Simulation summary

When a shorted metal-ferroelectric-metal structure of Pca2_1 HfO2(001) with W(110) as top and bottom electrodes (8 cation planes thick, bcc W strained to fit the film, abrupt single-domain model, polarization counted from cubic fluorite, with 1 O added for each outermost cation at its top interface, polarized away from the top interface, at the interface that the polarization points away from) is calculated with r2SCAN+rVV10 (remark: not checked against measurements), the area-normalised count of contacts from film oxygen to electrode tungsten is 35.7 per nm², the minimum d(O–W) across the interface (film O, electrode W) is 1.94 Å, the average O(film)–W(electrode) bond length is 2.13 Å, the area-normalised count of contacts from film hafnium to electrode tungsten is 22.9 per nm², the minimum d(Hf–W) across the interface (film Hf, electrode W) is 3.12 Å and the average Hf(film)–W(electrode) bond length is 3.65 Å.